r²SCAN run on Zr3SiC (space group Cmcm) finished: mean Bader charge (Zr) = 1.39 e, mean Bader charge (Si) = -1.94 e, mean Bader charge (C) = -2.21 e
r²SCAN run on Y5Sn3P (space group P63/mcm), 119Sn Mössbauer spectrum finished: isomer shift against CaSnO3 or SnO2 (Sn) = 1.83 mm/s, quadrupole splitting (Sn) = -0.94 mm/s, field gradient Vzz (Sn) = 11.3 ×10²¹ V/m², field gradient's asymmetry (Sn) = 0.04
r²SCAN run on BaRh6Si4 (space group P-6m2) finished: absorption of a small sphere in water (400 to 700 nm) = 14 μm²/μm³, absorption of a small sphere in water (700 to 1350 nm) = 4.0 μm²/μm³
r²SCAN run on Gd2HgPb3 (space group Cmmm), 155Gd Mössbauer spectrum finished: isomer shift against a source in SmPd3 (Gd) = 0.59 mm/s, quadrupole coupling (Gd) = -1.04 mm/s, field gradient Vzz (Gd) = -2.37 ×10²¹ V/m², field gradient's asymmetry (Gd) = 0.78
r²SCAN run on Cs2PbO3 (space group Cmcm) finished: hole mass (along c) = 2.8 m_e, hole mass (along b) = 23 m_e, hole mass (along a) = 23 m_e
r²SCAN run on Y6C2O3N (space group C2/m) finished: interband ε2 (0.5 eV) = 1.1, interband ε2 (0.75 eV) = 0.31, interband ε2 (1 eV) = 0.13, interband ε2 (1.25 eV) = 0.12, interband ε2 (1.5 eV) = 1.0, interband ε2 (2 eV) = 3.6
r²SCAN run on Rh7Ge (space group Fm-3m) finished: elastic constant (C11) = 385 GPa, elastic constant (C12) = 202 GPa, elastic constant (C44) = 167 GPa
r²SCAN run on NiCu (space group Cm) finished: log moment slope with log volume = 2.22, hydrostatic bulk modulus = 188 GPa